Calculated properties

Ge dangling bond back-bonded to three Ge atoms near the GeO2/Ge(001) interface, 1.5 Å into the Ge from interface 2, total charge 0, reaction: Ge-H + HF → Ge-F + H2
functional: HISS
remark: one path at one site in one model; not checked against measurements
energy of the transition state relative to the neutral passivated site alone and HF in the gas: 1.98 eV
energy of the final state relative to the neutral passivated site alone and HF in the gas: 0.19 eV
reaction energy from separated reactants to separated products: -0.06 eV